{"formula": "amorphous HfO2 with 6.7 OH/nm²", "case": "bis(ethylcyclopentadienyl)ruthenium adsorbed on a full inhibitor layer of butylphosphonic acid (bound by BuPO3H2 + OH* → PC4H10O3* + H2O; 3.3 per nm²), less one molecule per cell,, surface cell area 1.19 nm²", "xc": "transition-state theory on r2SCAN+rVV10", "remark": "not checked against measurements; one patch of a glass that a learned potential made; with estimated vibrations", "activation energy of non-dissociative desorption at 250 °C (Arrhenius) [eV]": 1.29, "log10 of the prefactor of molecular desorption in s⁻¹ at 250 °C": 18.2, "log10 k_des (k_des in s⁻¹) for desorption of the intact molecule at 150 °C": 2.8, "log10 k_des (k_des in s⁻¹) for desorption of the intact molecule at 250 °C": 5.8, "log10 k_des (k_des in s⁻¹) for desorption of the intact molecule at 350 °C": 7.8}